Computed values

According to r2SCAN, interstitial antimony (Sb(i)) diffusion in Ta2AlC in P6_3/mmc has a local magnetic moment on Sb in the transition state of 0 Bohr magnetons, a transition-state relaxation volume of 19.8 Å3, a shortest Sb–Al separation in the transition-state geometry of 2.64 Å and a shortest Sb–Ta separation in the transition-state geometry of 2.69 Å.